First-principles data

the gas-phase electron-impact dissociative ionization e + TiHCl₃ → TiHCl₂⁺ + Cl + 2e was studied in CCSD(T)//ωB97X-D3(BJ) (remark: not checked against measurements; some of this molecule's thresholds have a large triples correction; a ground state's spin is unsure), where its thermochemical threshold Eth(0 K) equals 12.87 eV. Within B2GP-PLYP-D3(BJ)//ωB97X-D3(BJ), dissociative electron attachment to gas-phase Fe(CO)₃(N₂) producing Fe(CO)₃⁻ and N₂ (remark: not checked against measurements; spin-contaminated; a ground state's spin is unsure) is found to have a thermochemical threshold Eth(0 K) of -1.13 eV.